| Formula | Space group | Case | Method | Remark | Result | observed |
|---|---|---|---|---|---|---|
| IrCa2Si | R3m, No. 160 | - | r²SCAN | - | E_f -0.7 eV per atom | - |
| RuB | P-6m2 | (10-11) surface | r2SCAN+rVV10 | - | surface energy per unit area 3.4 J m-2 | - |
| C40 NbSi2 (10-13) surface | - | - | LDA | - | surface energy per unit area 2.6 J m-2 | - |
| Mn3B2O6 | Pnnm, No. 58 | - | r2SCAN+U | - | modulus of rigidity (G) 54 GPa; Young modulus 142 GPa | - |
| Cd | Fm-3m, No. 225 | - | r²SCAN | - | theoretical density 8.60 g cm⁻³; E_coh per atom 1.05 eV per atom; total DOS at the Fermi energy 0.342 per eV per atom | Cd (hcp, P63/mmc): density 8650 kg/m³ (293 K), cohesive energy 112 kJ/mol (atomisation energy) |
| Ag2GeTe2Se | Cmc21, No. 36 | - | r2SCAN+rVV10 | - | theoretical density 5.98 g cm⁻³; decomposition energy ΔE_d (compound minus competing phases) 44 meV atom⁻¹; E_coh per atom 3.10 eV per atom | - |
| CuPd3Hf2 (103) surface | P4mm, No. 99 | - | RPBE | - | H adsorption energy (RPBE) -0.92 eV | - |
| BeP2 | P21/c | - | GW (G0W0 from r2SCAN) | - | calculated energy band gap 1.9 eV | - |
| Rh9Y4Si5 (01-18) surface | R-3m, No. 166 | - | r²SCAN | - | WF 3.8 eV | - |
| Rh3La2Ge (01-12) surface | R-3m, No. 166 | - | r²SCAN | - | surface energy per unit area 1.2 J m-2 | - |
| PdGe | P4/nmm, No. 129 | - | r²SCAN | - | bulk modulus B_0 135 GPa | - |
| HfTiAl | P-3m1 | (10-12) surface | r²SCAN | perhaps lowered by a distortion | surface energy per unit area 1.9 J m-2 | - |
| Y2In | P63/mmc | - | r²SCAN | - | theoretical density 5.70 g cm⁻³; decomposition energy ΔE_d (compound minus competing phases) -1 meV atom⁻¹; E_coh per atom 4.05 eV per atom; total DOS at the Fermi energy 0.82 per eV per atom | - |
| CuPt-ordered Ga0.5Al0.5As (11-20) surface | - | - | r²SCAN | on (11−20), C next to Al, H to As | kinetic barrier to dissociation of surface-bound CH4 with the r2SCAN meta-GGA 1.49 eV; r2SCAN CH4(g) dissociative chemisorption barrier 1.398 eV; dissociative chemisorption energy of CH4 with fragments on neighbouring sites at the r²SCAN level 0.04 eV; CH4 dissociation TS energy (r2SCAN) 1.40 eV | - |
| HgAg2GeTe3S | P1, No. 1 | - | HSE06 with spin-orbit coupling | - | calculated energy band gap 0.9 eV | - |
| Y2BaO4 | Pnma, No. 62 | site: Ba | r2SCAN+U ΔSCF, scaled to measurement | - | estimated energy of the first Ce³⁺ 4f–5d absorption band 3.01 eV | - |
| CoAcC2 (100) surface | Amm2, No. 38 | no spin | r²SCAN | - | WF 2.2 eV | - |
| Al2Ba3N4 | Pnna, No. 52 | - | HSE06 | - | calculated energy band gap 2.6 eV | - |
| CuAl2-type Cr2B (101) surface | - | no spin | r²SCAN | - | surface energy per unit area 3.7 J m-2 | - |
| ZnAlAsS | R3m | - | r²SCAN | no self-trapped carrier was found | self-trapping energy of the hole polaron 0.00 eV | - |
| hexagonal InHoO3 (21-30) surface | - | - | r²SCAN | - | surface energy per unit area 1.1 J m-2 | - |
| Sn3NiZr5 (11-22) surface | P63/mcm, No. 193 | no spin | PBEsol | perhaps lowered by a distortion | surface energy per unit area 1.7 J m-2 | - |
| ordered Cd0.25Zn0.75Se | P-43m, No. 215 | interstitial cobalt atom | r²SCAN | may include the filling of a band | binding energy of an extra cobalt atom to the host lattice -3.16 eV | - |
| Mg26BaSe27 | Fm-3m, No. 225 | - | r2SCANh | - | calculated energy band gap 3.1 eV | - |